Calculated properties

GGA-PBEsol predicts that LiLuS2 (space group R-3m) has an elastic Debye temperature of 320.3 K. r²SCAN predicts that Ba2SrBr6 (space group P-62m) has an elastic Debye temperature of 182.3 K. PET-MAD-S 1.6 (machine-learned potential) gives CsI3Pb (space group #63) an elastic Debye temperature of 108.1 K. PET-OMat-S (machine-learned potential) gives AsGa4In3N6 (space group #8) an elastic Debye temperature of 431.1 K. r²SCAN predicts that KS2Y (space group #166) (using the KLaS2 cell parameters) has an elastic Debye temperature of 307.5 K. MACE-MPA-0 (machine-learned potential) gives VAg2 (space group Cmcm) an elastic Debye temperature of 257.2 K. GGA-PBEsol predicts that RuFeP4 (space group P2/m) has an elastic Debye temperature of 712.9 K. r²SCAN predicts that IrPY (space group #187) has an elastic Debye temperature of 302.1 K. r²SCAN predicts that Sc4GaSeS2 (space group P2/m) has an elastic Debye temperature of 436.8 K. r²SCAN gives GeO2S2Sr2 (space group #12) (using the Sr2SnO2S2 cell parameters) an elastic Debye temperature of 296.8 K. GGA-PBEsol gives ordered Si1.5Sn0.5C (space group #156) an elastic Debye temperature of 541.3 K. HSE gives AlCo2Ti2 (space group #71) an elastic Debye temperature of 462.6 K. GGA-PBEsol gives W2Ta3Ni (space group P4/mmm) an elastic Debye temperature of 301.3 K. GGA-PBEsol gives Cu4InSbSn2 (space group #25) an elastic Debye temperature of 252.4 K. PET-MAD-S 1.6 (machine-learned potential) predicts that CaGeHg (space group #62) has an elastic Debye temperature of 220.3 K. MEAM (force field) gives Co5Cr (space group #38) an elastic Debye temperature of 419.8 K. GGA-PBEsol gives Na2PtO3 (space group C2/m) an elastic Debye temperature of 412.4 K. HSE gives B3Ga4N7 (space group #160) an elastic Debye temperature of 719.7 K. r²SCAN predicts that CoCu3 (space group Pm-3m) has an elastic Debye temperature of 391.5 K. GGA-PBEsol gives BaHfO8Ta2 (space group #164) an elastic Debye temperature of 246.1 K. HSE gives D022 Pd3Ta an elastic Debye temperature of 355.2 K. GGA-PBEsol predicts that Cd4Cu2La3 (space group #12) has an elastic Debye temperature of 200.1 K. GGA-PBEsol predicts that BeMgSe4Zn2 (space group #121) has an elastic Debye temperature of 293.7 K. GGA-PBEsol predicts that CdMgTe3Zn (space group #186) has an elastic Debye temperature of 179.9 K.